Computed values

Task: estimate the result of a mean-field microkinetic model on rev-vdW-DF2 (worse than guessing on published processes) for plasma-free ALD of Rh metal on Rh(100) with the Rh(I) precursor CpRh(CO)2 and O₃ (doses: 10 Pa for 2 s then 100 Pa for 10 s, with 5 s purges) (remark: this model missed its lab check; the precursor already loosens a ligand as it lands; the model has no sink for the precursor's carbon, so any that stays limits growth; saturation is unsure, as dense layers rebuild the surface; no growth of Rh, with solid RhO2 favoured; that may be false, as this functional puts deposition too far uphill).
Answer: net growth per cycle (GPC) of Rh at 100 °C 0.00 atoms/nm²

Task: estimate the result of a mean-field microkinetic model on RPBE//rev-vdW-DF2 (worse than guessing on published processes) for thermal RhAl ALD (substrate: Al/Rh-terminated RhAl(110), dose order: [RhCl(CO)₂]2, AlI₃, H₂) (doses: 10 Pa for 2 s then 100 Pa for 10 s then 100 Pa for 10 s, with 5 s purges) (remark: this model missed its lab check; growth from the precursor alone may be false; the model has no sink for the precursor's carbon, so any that stays limits growth; self-limited growth, off the film's composition).
Answer: net growth per cycle (GPC) of Rh at 100 °C 3.1 atoms/nm²